Computed values

crystal & space group & system & theory & remark & result \\
\hline
W & Im-3m & randomly placed Mo atoms on W sites, 6.0 per 100 lattice sites & PBEsol & - & density of states at the Fermi level 0.45 states/(eV atom) \\
Rh(CH2CHCH)(CO)2 on the (100) surface of rhodium & - & - & RPBE//rev-vdW-DF2 & the same calculation in rev-vdW-DF2 missed its lab check & formation energy (against Rh(s), CH4(g), H2O(g) and H2(g)) 6.24 eV \\
ordered Mg0.25Zn0.75Se & P-43m, cubic & erbium substituting for zinc (Er_Zn), atomically ordered alloy & HSE06 + a hydrogenic model with r2SCAN's band mass & the host's gap may be too narrow; this method missed its lab check; 4f levels left out & transition level above valence band (+1/0) 2.61 eV; transition level below conduction band (+1/0) 0.03 eV \\
clean IrO2(110) & - & etch step CCl4(g) → CCl3 (on 1 Ir) + Cl (on 1 Ir), where the CCl3 is held only through its Cl, with no bond from its C to the surface (CCl4 breaking its C-Cl bond), 1.20 nm² slab cell & r2SCAN+rVV10 & - & Bader charge of the reacting Ir atom at the transition state 1.72 e; Bader charge of the reacting C atom at the transition state 0.44 e; Bader charge of the reacting Cl atom at the transition state -0.31 e \\
stibnite Sb2S3 & Pnma, orthorhombic & titanium in an interstitial position (Ti_i) & r2SCAN+rVV10 & the guest may have taken a host atom's site; this charge state isn't settled & distance from the Ti atom to its nearest neighbour, S (charge 0) 2.29 Å; distance from the Ti atom to its nearest neighbour, S (charge -2) 2.28 Å \\
ZrSi2 & Cmcm, orthorhombic & vacancy-assisted palladium migration, substitutional on the Si site, bound to V_Si, lattice parameters c < a < b, chemical-potential bounds set by elemental phases or spontaneous vacancies, no competing compounds & r2SCAN & this method missed its lab check; diffusion in real samples may be far faster & activation energy of diffusion with equilibrium vacancies (Zr-rich) 1.68 eV; activation energy of diffusion with equilibrium vacancies (Si-rich) 2.47 eV \\
monoclinic HfO2 & P2_1/c, monoclinic & carbon–lutetium complex (C_O–Lu_Hf), O site (3 × Hf, 2.04–2.14 Å), q = +3 & r2SCAN & such values missed their lab check, which had only other elements & initial-state Hf 4f binding-energy shift from the perfect crystal (one atom 2.6 Å from the defect's centre) 0.80 eV; initial-state Hf 4f binding-energy shift from the perfect crystal (one atom 2.9 Å from the defect's centre) 0.49 eV; initial-state Hf 4f binding-energy shift from the perfect crystal (one atom 3.1 Å from the defect's centre) 0.38 eV; initial-state Hf 4f binding-energy shift from the perfect crystal (one atom 4.4 Å from the defect's centre) 0.67 eV; initial-state Hf 4f binding-energy shift from the perfect crystal (one atom 4.8 Å from the defect's centre) 0.87 eV \\
amorphous In-Ga-Zn-O (In:Ga:Zn = 3:1:1) & - & Zn atom (bonded to 5 O; 2.54 Å from the defect) at interstitial H (charge -1; as a hydroxyl; nearest metals Ga at 2.4 Å, Zn at 2.5 Å, In at 2.6 Å, In at 2.8 Å and In at 2.9 Å) & r2SCAN & such values missed their lab check; a learned potential made the glass; it may ionize in a larger cell; metals trap two of the electrons, and in HSE06 such forms are almost never as stable as charge +1; includes a lasting rearrangement of the glass & quadrupole coupling C_Q of ⁶⁷Zn -15.0 MHz; field-gradient asymmetry η 0.63 \\